Compound	Symmetry	Functional	Result
Ti2Si3	Fmmm	r2SCAN	mean interband contribution to Im ε between 800 and 2500 nm 39.4; volume-normalized absorption cross-section of a small spherical particle in water, averaged over λ = 700–1350 nm 4.7 μm² per μm³; volume-normalized absorption cross-section of a small spherical particle in water, averaged over λ = 400–700 nm 11.8 μm² per μm³
tetragonal YCu$_{4}$Si$_{2}$(2 0 1)	P4$_{2}$/mnm	r2SCAN	E$_{vac}$ − E$_{F}$ 4.21 eV
orthorhombic ScSi	Pnma	r2SCAN	rms Fermi velocity 4.60 10⁵ m/s; plasma frequency along the a axis 2.31 eV; ω$_{p}$,b 5.33 eV; plasma frequency ω$_{p}$ along c 2.73 eV
rhombohedral NaNbO$_{3}$	R3c	r²SCAN with the gap of HSE06, with independent particles	highest principal refractive index n$_{max}$ (450 nm) 2.29